When ZrNiGe (#129) is calculated with OFR2, the formation energy is -0.8 eV/atom.

We ran HSEsol on CsLiMnTe<sub>2</sub> (#119) (+1.6% biaxial strain in the (001) plane) (remark: not the ground state) and found that its lowest optical phonon at the zone centre (negative if imaginary) is 48.04 cm⁻¹.

When ordered Hf<sub>0.5</sub>Zr<sub>0.5</sub>S<sub>2</sub> (#10) is calculated with r²SCANh, the calculated band gap is 1.7 eV.

When ZrAu (P4/nmm) is calculated with PET-OMAD-S (machine-learned potential), the volume is 19 Å³/atom.

We ran PBEsol on MgIn2GeN4 (I-4) (remark: doubtful) and found that its static dielectric constant is 12.

We ran r²SCAN on Ti<sub>2</sub>CoS<sub>3</sub> (#182) (remark: not the ground state) and found that its volume is 15 Å³/atom.

When Sr2CuInO3S (P4/nmm) (+0.8% biaxial strain in the (001) plane) is calculated with PBEsol (remark: without LO-TO splitting), the highest zone-center phonon frequency is 628 cm-1.

When Au<sub>3</sub>Cu<sub>2</sub> (#12) is calculated with PBEsol, the density of states within about 0.4 eV of the Fermi level is 0.292 states/eV per atom.

When Zr<sub>2</sub>Ru<sub>3</sub>Si (#166) is calculated with r²SCAN, the density of states within about 0.2 eV of the Fermi level is 0.947 states/eV per atom, the Drude plasma energy (mean over directions) is 3.916 eV, the Drude plasma energy (in the basal plane) is 3.527 eV, the Drude plasma energy (along c) is 4.596 eV, the resistivity times mean free path, ρλ (mean over directions) is 11.08 10⁻¹⁶ Ω m² and the resistivity times mean free path, ρλ (in the basal plane) is 13.19 10⁻¹⁶ Ω m².

We ran HSE06 on InAl<sub>3</sub>Ga<sub>3</sub>P<sub>4</sub>Sb<sub>3</sub> (#8) (+3% biaxial strain in the (001) plane, other dimensions held) and found that its lowest optical phonon at the zone centre (negative if imaginary) is 47.27 cm⁻¹.

We ran PBEsol on ZrTaGa4Al6 (I-42m) and found that its density of states within about 0.4 eV of the Fermi level is 0.395 states/eV per atom and its highest zone-centre vibration of the computed cell is 361.2 cm⁻¹.

We ran vdW-DF-cx on A15 Ti<sub>3</sub>Pd (remark: doubtful: the average over energy may be far from the value at the Fermi level itself, and can even change the other way) and found that its density of states within about 0.2 eV of the Fermi level is 1.331 states/eV per atom.

When Sn<sub>3</sub>Pt<sub>2</sub>S<sub>8</sub>Se<sub>2</sub> (#156) (-0.5% uniaxial strain along [11-20]) is calculated with DD-r²SCANH, the calculated band gap is 1.2 eV.

When ordered MgAl<sub>2.5</sub>In<sub>0.5</sub> (#21) is calculated with TM, the density of states within about 0.4 eV of the Fermi level is 0.385 states/eV per atom and the energy of mixing from MgIn3 and MgAl3 in the I4/mmm structure is 38.24 meV/atom.

We ran PBEsol on SnPb4Se2Te3 (R3m) and found that its lattice constant a is 4.437 Å, its lattice constant c is 54.32 Å, its density is 8.004 g/cm³ and its mean distance to the nearest neighbour is 3.113 Å.

When TiAgZn (#187) is calculated with SevenNet-0 (machine-learned potential), the shear modulus (Hill average) is 22.72 GPa, the Young's modulus (Hill average) is 63.57 GPa, the elastic constant C11 is 145.2 GPa, the elastic constant C12 is 113.6 GPa, the elastic constant C13 is 71.29 GPa and the elastic constant C33 is 146.0 GPa.